Calculated properties

Compound  Space group  Method  Remark  Result
beta-MoB2  R-3m  r²SCAN+rVV10//rev-vdW-DF2  not checked against measurements  harmonic free energy of formation at 200 °C -0.463 eV/atom; harmonic free energy of formation at 300 °C -0.463 eV/atom; harmonic free energy of formation at 400 °C -0.463 eV/atom
CoI<sub>2</sub>  C2/m  RPBE//rev-vdW-DF2  not checked against measurements; open d shells are described poorly without a U  harmonic free energy of formation at 200 °C (from solid Co and I2 gas at 1 bar) 0.277 eV/atom; harmonic free energy of formation at 300 °C (from solid Co and I2 gas at 1 bar) 0.328 eV/atom; harmonic free energy of formation at 400 °C (from solid Co and I2 gas at 1 bar) 0.378 eV/atom